Calculated properties

- Co at the Σ5 (210)[001] symmetric tilt grain boundary in fcc Cu, substituting for Cu, 7.0 solute atoms per nm²: LDA + Landauer transport (remark: the same calculation in r2SCAN missed its lab check on pure metals' clean boundaries; the solute hardly binds there; the solute's site lies off the boundary plane; the functionals differ widely on the added resistance; what a magnetic solute adds depends strongly on the functional) AR_↑ 0.433 fΩ m², spin-down specific resistance 2.45 fΩ m²
- Mn occupying Ni sites at a symmetric tilt boundary in CsCl-type NiAl (Σ = 5, boundary plane (310), tilt axis [001]), 3.86 solute atoms per nm²: LDA + Landauer transport (remark: the same calculation in r2SCAN missed its lab check on pure metals' clean boundaries; what a magnetic solute adds depends strongly on the functional; may not be converged) AR_↑ 1.22 fΩ m², spin-down specific resistance 2.16 fΩ m²